Simulation summary

Formula	Symmetry	Case	Functional	ΔE_sub [eV]
AlAs5Ga2In2	I-4m2	substitutional Pb impurity at the In site, 1-in-6 replacement	r2SCAN meta-GGA	1.60